Calculated properties

r²SCAN+rVV10 predicts that the reaction CH3* + H* → CH4(g) (recombinative desorption) at two bonded surface atoms (Ga-CH3 and As-H) on otherwise bare GaAs (110) face strained −3.0% parallel to the surface (cell cross-section 1.27 nm² parallel to the surface) (remark: this method missed its lab check on barriers; a higher saddle may lie on the way) has an activation energy of 1.49 eV and a reverse reaction barrier relative to the adsorbed product state of 1.89 eV.
HSE06 on r²SCAN geometries gives an O atom (bonded to 3 In and 1 Ga; 3.66 Å from the defect) at an O vacancy (charge +2; the missing O was bonded to 2 In and 2 Ga; nearest metals Ga at 2.0 Å, Ga at 2.1 Å, In at 2.6 Å, In at 2.7 Å and In at 3.6 Å) in amorphous In-Ga mixed oxide with a molar In-to-Ga ratio of 3:1 (remark: such values missed their lab check; a learned potential made the glass) a C_Q(¹⁷O) of -1.59 MHz.
ωB97M-V//ωB97X-D3(BJ) gives the gas-phase abstraction from the aluminum complex Al(N(CH3)2)3 by O, yielding Al(CH3NCH2)(N(CH3)2)2 and OH a κ_Eckart (highest TS, 100 °C) of 1, a κ_Eckart (highest TS, 200 °C) of 1, a κ_Eckart (highest TS, 300 °C) of 1 and a κ_Eckart (highest TS, 400 °C) of 1.
PBEsol ΔSCF on r²SCAN+rVV10 geometries predicts that a C atom (bonded to 3 H and C; one of 3 alike) of intact adsorbed (2,4-dimethylpentadienyl)(ethylcyclopentadienyl)ruthenium on Ru(0001), with a quarter layer of O in hcp hollows (2×2) (coverage 0.99 per nm²) (remark: not checked against measurements; the hole is probably overscreened in this small cell) has a core-level C 1s binding-energy shift (relative to C bonded to 3 H and C in gaseous Ru(EtCp)(dmpd), C-C 1.50 Å, after adding the adsorbate-free surface's work function) of -0.17 eV.